Simulation summary

## CoPS (space group Pbca)
r2SCAN results
electron mass parallel to the b-axis: 1.1 m_e
electron effective mass along the c axis: 2.0 m_e
a-axis electron effective mass: 3.7 m_e

## PaBr2Cl (space group #44)
r2SCAN+rVV10 results
a-axis electron effective mass: 0.80 m_e
electron effective mass along the c axis: 19 m_e
electron mass parallel to the b-axis: 20 m_e

## K3CrW2O9 (potassium chromium tungsten oxide) (space group #164)
r2SCAN+U results
electron effective mass in the ab plane: 0.92 m_e
electron effective mass along the c axis: 13 m_e

## Rb3TiBr7 (rubidium titanium bromide) (space group #8)
r2SCAN+rVV10 results
electron mass parallel to the b-axis: 5.2 m_e
electron effective mass me* at 3° from a: 6.2 m_e
effective electron mass at 3° to the ab-plane normal: 24 m_e

## CsIn3F10 (cesium indium fluoride) (space group #51)
r2SCAN results
electron mass parallel to the b-axis: 0.44 m_e
a-axis electron effective mass: 0.49 m_e
electron effective mass along the c axis: 0.50 m_e

## Li7B18Cl (space group Amm2)
r2SCAN results
a-axis electron effective mass: 0.26 m_e
electron mass parallel to the b-axis: 0.43 m_e
electron effective mass along the c axis: 0.67 m_e

## Sr4CaTe5 (space group I4/mmm)
r2SCAN+rVV10 results
electron effective mass in the ab plane: 0.35 m_e
electron effective mass along the c axis: 0.40 m_e

## Pb2CoPuO6 (space group C2/m)
r2SCAN+U results
electron mass parallel to the b-axis: 2.7 m_e
me* at 19° from c: 12 m_e
electron eff. mass (19° off the (100) normal): 16 m_e